Simulation summary

NaTi7Al4N4 (P-3m1), middle impurity pair | r²SCAN | minimum Na–Na separation 4.503 Å
SrCaNF (11-20) surface (R3m), 10.8 Å thick film | r²SCAN | IP 2.7 eV
Cd3Zn4S7 (Cm), neutral zinc vacancy defect (Vac(Zn)) (site 2 of 4), 28-atom simulation cell | HSE (remark: doubtful) | total magnetization of the cell 2 μB
RbScS2 (11-20) surface (R-3m), 11.4 Å thick film | HSE | surface energy σ 0.5 J/m2
CaIn3 (P6_3/mmc), neutral antisite calcium on the indium sublattice (Ca(In)), 24-atom cell, Ca-rich growth conditions | r2SCAN+SOC (remark: doubtful: it includes the strain energy of another functional's geometry) | formation energy E_f -0.7 eV
Cr2Cu2SbS6 (C2/m) | r²SCAN | magnetic moment 0.5 μB per atom
Sr3Cu2Ge3 (Cmcm), neutral strontium vacancy defect (Vac(Sr)) (9-fold site), 32-atom simulation cell, with respect to the elemental phases | GGA-PBEsol (remark: doubtful: it relaxed to a cell whose proportions differ from the given one's by over 8%) | formation energy E_f 2.4 eV
TaNiGa (I4mm), (100) surface, 11.4 Å film | r²SCAN | calculated electronic band gap 0.0 eV
HfFe4Ge6 (001) surface (I-42m), 8.6 Å thick film | r²SCAN | workfunction 5.1 eV
YBiC3N6 (R3c) | GGA-PBEsol | hole effective mass (harmonic mean over directions) 1.860 m_0 | formation energy referenced to the R-3c phases of Y2C3N6 and Bi2C3N6 -2.744 meV atom⁻¹
tetragonal lead titanate, lutetium substitutional on titanium (Lu(Ti)), 1/8 substitution | HSE (remark: doubtful: it includes the strain energy of another functional's geometry) | substitution energy 2.1 eV
ZrRh3Zn2 (P-3m1), Nb substituting for Zr, 1 in 6 | LDA | DOS near EF (about ±0.4 eV) 0.367 states/eV per atom